Simulation summary

## YScCu2O4 (space group P-3m1), Ni substituting for Cu, 1 in 8
r2SCAN results
remark: doubtful: it includes the strain energy of another functional's geometry
substitution energy E_sub: 0.8 eV

## Sc4In3N7 (space group Imm2, No. 44), Sn_In center (site 3 of 3), 1 in 6
r2SCAN results
substitution energy E_sub: 1.1 eV